When Ga2InBP4 (No. 6) (constrained to the InGa2BAs4 lattice) is calculated with MACE-MPA-0 (machine-learned potential), the lowest optical phonon frequency at Γ (imaginary shown as negative) is 73.12 cm-1.

We ran HSE06+D3 on tungstenite (tungsten disulphide) (No. 194) (sheared by +6.75% between the [0001] and [1-100] axes) and found that its calculated minimum direct band gap is 2.322 eV, its strain energy Es is 2.413 meV atom⁻¹ and its shearing stress is 0.414 GPa. In experiments on unstrained WS2 (P63/mmc), the smallest direct gap is 1.98 eV (300 K, A exciton transition energy, exciton binding not added).

When F (R-3m) (at 2 GPa) is calculated with r2SCAN (remark: doubtful: the result may owe much to the strain of another method's geometry), the calculated minimum direct band gap is 3.123 eV.

When RhAuO2 (No. 194) is calculated with HSE12s, the Debye temperature from elastic constants is 350.7 K.

We ran TASK on In4P3Sb (R3m) (on the lattice of In4As3Sb) and found that its calculated electronic band gap is 0.00 eV.

We ran PBEsol on PdV3N (No. 221) and found that its lowest optical phonon frequency at Γ (imaginary shown as negative) is 164.7 cm-1, its e-ph coupling constant is 0.435 and its conduction-electron mean free path at 300 K is 3.140 nm.

We ran r2SCAN on CoMnZrGe (No. 216) (-1.5% (001) biaxial strain) (remark: without LO-TO splitting) and found that its top zone-centre optical mode is 272 cm-1.

We ran PBEsol on Zr3Ru2NiGa3 (P-62m) and found that its bulk modulus K is 165 GPa.

When Cd3SSe2 (No. 156) is calculated with PBEsol, the atomic volume is 27.0 Å³/atom.

When SrAgSi3 (I4mm) (+1.2% biaxial strain in the (110) plane) is calculated with r2SCAN, the calculated electronic band gap is 0.00 eV.

When AgAuTi4 (No. 65) is calculated with LDA, the density of states within about 0.2 eV of the Fermi energy is 0.716 states/eV per atom.

When In5CoY (No. 123) is calculated with HSE06, the heat of formation is -0.24 eV atom⁻¹.